Formula; Symmetry; System; Functional; Result; observed
Cr2ZrS4; C2/m; spins alternating (100) planes; r²SCAN; "density 4.141 g/cm³; mean distance to the nearest neighbour 2.437 Å"; -
La3LuCu4Sn2; Amm2; -; PBEsol; "density 8.121 g/cm³; mean distance to the nearest neighbour 2.738 Å; lattice constant a 3.958 Å; lattice constant b 10.54 Å; lattice constant c 10.61 Å; mean distance from the Cu site to its first shell of neighbours 2.885 Å"; -
ScP; P6_3/mmc; -; PBEsol; "density 3.364 g/cm³; mean distance to the nearest neighbour 2.659 Å; lattice constant a 3.679 Å; lattice constant c 6.396 Å; mean distance from the Sc site to its 8 nearest neighbours 2.794 Å"; ScP (Fm-3m): density 3.364 g/cm³ (X-ray)
TiW3C2N2; P3m1; -; r²SCAN; "density 13.19 g/cm³; mean distance to the nearest neighbour 2.163 Å; lattice constant a 2.888 Å; lattice constant c 11.35 Å; mean distance from the Ti site to its 6 nearest neighbours 2.195 Å"; -
Co2FeSi; P4_2/mmc; -; PBEsol; "density 7.878 g/cm³; mean distance to the nearest neighbour 2.374 Å; lattice constant a 5.590 Å; lattice constant c 5.445 Å"; -
Ta2RuCo3; R-3m; -; r²SCAN; "density 13.49 g/cm³; mean distance to the nearest neighbour 2.527 Å; lattice constant a 4.764 Å; lattice constant c 12.02 Å; mean distance from the Ta site to its 16 nearest neighbours 2.853 Å"; -
ordered Sr0.5Ca0.5O; P-3m1; P-3m1 ordering, 38% unlike pairs; HSE06; "density 4.336 g/cm³; mean distance to the nearest neighbour 2.471 Å; lattice constant a 3.427 Å; lattice constant c 24.05 Å"; -
ordered Hf0.6Zr0.4N; C2/m; -; r²SCAN; "density 11.16 g/cm³; mean distance to the nearest neighbour 2.242 Å; lattice constant a 10.71 Å; lattice constant b 3.201 Å; lattice constant c 7.867 Å; β of the conventional cell 119.6 °"; -